Computed values

Sr adatom on free-standing bicrystalline graphene with a pentagon-heptagon tilt boundary, θ = 21.8°
functional: RPBE on r2SCAN+rVV10 geometries
remark: not checked against measurements
barrier to pass through the sheet from where it lands: 10.75 eV

splitting of a free SF5 molecule into neutral SF4 and F fragments
functional: ωB97M-V//ωB97X-D3(BJ)
remark: not checked against measurements
bond dissociation energy at 0 K: 1.59 eV

amorphous Ga-Zn oxide (Ga:Zn = 5:1), O atom (bonded to 3 Ga; 3.59 Å from the defect) at an O vacancy (charge 0; the missing O was bonded to 2 Ga and 1 Zn; nearest metals Ga at 1.6 Å, Ga at 1.8 Å, Zn at 2.5 Å, Ga at 3.0 Å and Ga at 3.3 Å)
functional: LAK on r2SCAN geometries
remark: such values missed their lab check; a learned potential made the glass
quadrupole coupling C_Q of ¹⁷O: 5.71 MHz

gaseous Ta(NtBu)(OiPr)3
functional: PBE0-D3(BJ)
Ta-N distance (centre to ligand): 1.773 Å
Ta-O distance (centre to ligand): 1.894 Å
intrinsic atomic orbital charge on the central Ta: 1.60 e
Bader charge on the central Ta: 2.75 e

Rh3La2Si5 in Ibam, r2SCAN-relaxed structure, c < a < b
functional: HSE06
ballistic conductance per area (across the (001) plane): 0.354 ×10¹⁵ S/m²
ballistic conductance per area (across the (100) plane): 0.238 ×10¹⁵ S/m²
ballistic conductance per area (across the (010) plane): 0.285 ×10¹⁵ S/m²
ballistic conductance per area (across the (110) plane): 0.271 ×10¹⁵ S/m²
ballistic conductance per area (across the (101) plane): 0.329 ×10¹⁵ S/m²
ballistic conductance per area (across the (011) plane): 0.342 ×10¹⁵ S/m²

pristine anatase TiO2(101), ordered monolayer of the phosphonic acid C11H25O4P (R-PO(OH)2 → RPO3H* + H*, R = 11-hydroxyundecyl, H* on a surface anion), areal density 5.17 nm⁻², 2-molecule supercell
functional: BEEF-vdW on rev-vdW-DF2 geometries
remark: not checked against measurements; protons moved, so the layer isn't quite the equation's product
reaction energy per molecule (from the uncoated surface and the gas, negative if favourable): -2.02 eV

amorphous HfO2 with 6.7 F per nm², reaction Hf* + 4 F* + CO(g) → Hf vacancy + HfF4(CO)(g) at a top Hf atom (originally bonded to 5 F and 1 O), 1.19 nm² cell
functional: HSE06-D3(BJ)//r2SCAN+rVV10
remark: not checked against measurements; one patch of a glass that a learned potential made; the surface is metastable, as it has a lower form
overall reaction energy per atom removed: 3.67 eV

Al(CH3)2Cl on Al/Ir-terminated IrAl(110)
functional: RPBE//rev-vdW-DF2
remark: the same calculation in rev-vdW-DF2 missed its lab check
adsorption energy (negative if bound): -0.87 eV
formation energy (against Al(s), CH4(g), HCl(g) and H2(g)): -0.62 eV

low-density non-crystalline InGaZnO4 (mass density 5.53 g/cm³), In atom (bonded to 6 O; 3.64 Å from the defect) at interstitial H (charge -1; as H on metal; nearest metals Zn at 1.7 Å, In at 1.9 Å, Zn at 3.0 Å, Ga at 3.3 Å and Ga at 3.5 Å)
functional: r2SCAN
remark: such values missed their lab check, which had only other elements; a learned potential made the glass; usually not the lowest form at this charge
quadrupole coupling C_Q of ¹¹⁵In: 242 MHz
field-gradient asymmetry η: 0.46

rhodium aluminide in Pm-3m, one F atom captured by the Rh monovacancy, F coordinated by 2 Al
functional: RPBE on rescaled r2SCAN geometries
remark: not checked against measurements
binding energy of interstitial F to the vacancy (positive if they attract, without zero-point energy): 2.68 eV
binding energy of interstitial F to the vacancy (positive if they attract, with zero-point energy from r2SCAN): 2.70 eV

amorphous In-Ga-Zn oxide (In:Ga:Zn = 1:3:2), Ga atom (bonded to 4 O at 1.85 to 1.88 Å), defect-free, quenched sample 5
functional: LAK on r2SCAN geometries
remark: such values missed their lab check; a learned potential made the glass; the sign means little, as η is near 1
quadrupole coupling C_Q of ⁷¹Ga: 12.2 MHz

surface reaction CH2CC(ad) → CH2(ad) + C2(ad) on Si-terminated TiSi2(021) (C49 phase, axis order a < c < b)
functional: optB88-vdW//rev-vdW-DF2
remark: the same calculation in rev-vdW-DF2 missed its lab check
activation barrier from the adsorbed reactant: 1.18 eV

C2H4* dissociation to CH2CH* + H* over ε-TaN(10-11) with N termination
functional: rev-vdW-DF2
remark: not checked against measurements
reaction energy (each species adsorbed separately): -0.45 eV

gas-phase silylation Ru(acac)2(CO)2 + Si2H6 → Ru(SiH3)(acac)(CO)2 + SiH3OC(CH3)(CHC(CH3)(O)), acac: acetylacetonate
functional: ωB97X-D3(BJ)
reaction entropy at 298 K and 1 bar: 36.2 J/(mol K)
zero-point contribution to the reaction enthalpy: 4.5 kJ/mol

dissociative ionization of gaseous IrCl(CO) into Ir(CO) + Cl⁺ + 2 e⁻ by electron impact
functional: B2GP-PLYP-D3(BJ)//ωB97X-D3(BJ)
remark: not checked against measurements
thermochemical threshold energy at 0 K: 16.15 eV

clean Mo(110), reaction BuCCH → C6H9* + H* (by C-H scission; BuCCH = 1-hexyne), simulation cell cross-section 1.12 nm²
functional: r2SCAN+rVV10
remark: not checked against measurements
reaction energy (from the separated reactants to the adsorbed products): -4.71 eV